DFT results

* NbPt2Ta3 (space group Pmc21, #26): PET-OMat-S (machine-learned potential) lowest optical phonon frequency at Γ (imaginary shown as negative) 39.67 1/cm
* WAs (space group I41md): r²SCAN lowest optical phonon frequency at Γ (imaginary shown as negative) 98.08 1/cm
* CrZrCN (space group P4/mmm): MACE-MPA-0 (machine-learned potential) lowest optical phonon frequency at Γ (imaginary shown as negative) 173.4 1/cm
* MoSSe, sheet: PET-OMat-S (machine-learned potential) lowest optical phonon frequency at Γ (imaginary shown as negative) 199.9 1/cm
* Mn2NiGaN (space group P4/mmm, #123): LDA lowest optical phonon frequency at Γ (imaginary shown as negative) 99.60 1/cm
* molybdenum ditelluride, two-dimensional crystal, +0.8% uniaxial strain in its plane, at right angles to a shortest lattice vector: CHGNet 0.3.0+D3(BJ) (machine-learned potential) lowest optical phonon frequency at Γ (imaginary shown as negative) 94.16 1/cm
* Pb5CdSe6 (space group C2/m, #12): SevenNet-0 (machine-learned potential) lowest optical phonon frequency at Γ (imaginary shown as negative) 31.24 1/cm
* ZrW2 (space group Fd-3m, #227), -2.4% biaxial strain in the (001) plane: PBE lowest optical phonon frequency at Γ (imaginary shown as negative) 133.2 1/cm
* Ga3AsSb2 (space group Imm2, #44): LDA lowest optical phonon frequency at Γ (imaginary shown as negative) 56.52 1/cm
* TaWMoAl (space group F-43m): EAM (force field) lowest optical phonon frequency at Γ (imaginary shown as negative) 148.6 1/cm
* CdZnO2 (space group P3m1, #156), -1% biaxial strain in the (0001) plane: MACE-MPA-0+D3(BJ) (machine-learned potential) lowest optical phonon frequency at Γ (imaginary shown as negative) 59.41 1/cm
* cubic BaZrO3 (space group Pm-3m), started as Pm-3m: r²SCAN lowest optical phonon frequency at Γ (imaginary shown as negative) 104.8 1/cm, average ε∞ 4.482, direction-averaged n(0) 2.117, birefringence n∥ − n⊥ relative to the optic axis 0.000; vs measured: electronic permittivity 4
* ThBi2 (space group P4/nmm, #129), at 4 GPa: PET-OMat-S (machine-learned potential) lowest optical phonon frequency at Γ (imaginary shown as negative) 40.97 1/cm
* zirconium titanate (space group Pmma, #51), -1.5% biaxial strain in the (001) plane: r²SCAN lowest optical phonon frequency at Γ (imaginary shown as negative) -111.2 1/cm, average ε∞ 4.984, direction-averaged n(0) 2.232; vs measured: ZrTiO4 (Pbcn): refractive index 2.2 (film, at 500 nm)
* La3Ti2ScO9 (space group P4/mmm, #123): MACE-MPA-0 (machine-learned potential) lowest optical phonon frequency at Γ (imaginary shown as negative) -103.8 1/cm
* Al2O3 (space group R3m), +0.75% biaxial strain in the (0001) plane: r²SCAN lowest optical phonon frequency at Γ (imaginary shown as negative) 229.9 1/cm